Calculated properties

According to r2SCAN+rVV10, Cu-site Mn in Pt₄Cu₂Al₉ (space group P-1) (substitution level 1/4) has a density of states within about 0.4 eV of the Fermi level of 0.237 states/eV per atom.

According to HSE06, Bi₂FeAlO₆ (space group R-3) (remark: not the ground state) has a calculated widest gap near the Fermi level of 2.765 eV, a calculated gap between filled and empty levels of 2.765 eV and a largest spin moment on one atom of 4.187 μB.

According to r²SCAN, a (100)-oriented surface of Zr₂AuGe₂ (space group P4/mbm) (3.4 Å thin film) has a mean distance to the nearest neighbour of 2.690 Å, a distance between the film's outermost nuclei of 2.590 Å and a shortest distance between two atoms of 2.595 Å.

At the HSE06 level, Pb substituting for Na in CsRbNa2Se2 (space group P4mm) (1 in 8) (remark: doubtful: it includes the strain energy of another functional's geometry) shows a substitution energy of 2.63 eV.

At the LDA+U level, Gd substituting for Ba in scheelite-type BaWO4 (space group I41/a) (1 in 4) (remark: doubtful) shows a net spin moment of the cell of 6.707 μB and a largest spin moment on one atom of 6.865 μB.

At the HSE12s level, a film, in (110) orientation, of Sn₃AsTe₂ (thickness t ≈ 12 Å (ordered-cell indices), Pb substitution at the outermost Sn sites) shows a calculated band gap of 0.00 eV.

At the r²SCAN level, Sr₂CaZn₃Sn₄ (space group P-4m2) shows a density of states within about 0.4 eV of the Fermi level of 0.240 states/eV per atom.

According to r²SCAN, a (110)-oriented surface of Hf₅Fe₄Cu (space group P4/mmm) (8.7 Å thin film) has a work function of 4.35 eV.

According to PET-OMat-S (machine-learned potential), a (010)-oriented surface of InAl₂As₃ (space group Cc) (18.5 Å thin film) has a surface energy of 0.58 J/m2.

At the HISS+SOC level, a (100)-oriented surface of CdHg₂SeTe₂ (space group Cmc2₁) (13.5 Å thin film) shows a calculated smallest direct gap of 1.415 eV.

According to PBEsol, neutral Ru on the W site in W₂RuB₂ (space group P4/mbm) (simulation box of 30 atoms) has a density of states within about 0.4 eV of the Fermi level of 0.525 states/eV per atom.

According to PBEsol, Pd-site Au in Sc₄PdNi₃ (space group R-3m) (substitution level 1/4) has a density of states within about 0.4 eV of the Fermi level of 0.698 states/eV per atom.

At the r²SCAN level, YCo₂P₂ (space group P4/nmm) shows a net magnetic moment of 0.15 μB/atom.

According to HSE12s, the (100) surface of RuIn3 (space group P42/mnm) (10.5 Å film) (remark: doubtful: the run may have ended in a false, metastable or unconverged electronic or spin state) has a calculated band gap of 0.00 eV.

At the SOGGA level, neutral Zr on the Sn site (site 1 of 4) in ZrMn₆AlSn₅ (space group P-6m2) (pure-element reservoirs, 39-atom supercell) (remark: doubtful: it includes the strain energy of another functional's geometry) shows a formation energy of 0.10 eV.

According to optB86b-vdW, the (101) surface of YB2C2 (space group I4/mcm) (6.4 Å film) (remark: doubtful: it includes the strain energy of another functional's geometry) has a surface energy of 2.00 J/m2.